Calculated properties

Compound & Case & Theory & Remark & Gibbs free energy of activation from the separated reactants, 2 × Ge–O formed, Ge–Ge and O–O broken, H transferred, T = 25 °C [kJ/mol] \\
\hline
GeH$_2$(GeH$_3$)-GeH$_3$ + CH3COOOH reaction (aqueous Ge-Ge oxidation, cluster model of Ge) & 3 further explicit waters, etchant at 1 mol/L, one-step oxidation & ωB97M-V/C-PCM//B3LYP-D4 & this method missed its lab check; probably too high, as this functional overestimates saddles with a long O-O bond & 161.0 \\